Simulation summary

Formula; Space group; System; Method; Remark; Typical d_NN(Zr–Zr) [Å]; Typical nearest-neighbor distance from Zr to Al [Å]; Typical d_NN(Al–Al) [Å]
zirconium trialuminide (Al₃Zr); I4/mmm; atomic site-swapping disorder, Al3Zr-type structure, Bragg-Williams order parameter 0.49, 1 for perfect order and 0 for a random alloy; DFT-PBEsol; a cell changed shape, which a film might not allow; 3.01; 2.82; 2.77